* reaction RhClBr(g) + e⁻ → RhBr⁺(g) + Cl(g) + 2e⁻: B2GP-PLYP-D3(BJ)//ωB97X-D3(BJ) (remark: not checked against measurements) minimum energy thermochemically required for the reaction at 0 K 11.64 eV
* gas-phase dissociative ionization e⁻ + Ni(CO)3(NCMe) → Ni(CO)3 + MeCN⁺ + 2 e⁻, NCMe: acetonitrile: r2SCAN-D4//ωB97X-D3(BJ) (remark: not checked against measurements; the double hybrid and the other functionals disagree) minimum energy thermochemically required for the reaction at 0 K 12.50 eV